formula; space group; system; theory; result; lab value
hexagonal cadmium sulphide; -; -; PBEsol; formation energy per atom -0.63 eV atom⁻¹; formation enthalpy -161.9 kJ/mol, or -0.839 eV/atom (greenockite, 298.15 K)
ordered WS1.2Se0.8; #8; neutral Se(S) center (site 4 of 6), 30-atom cell; HSE06@PBE; "theoretical maximum gap around the Fermi energy 1.389 eV; theoretical highest occupied to lowest unoccupied eigenvalue gap 1.389 eV"; -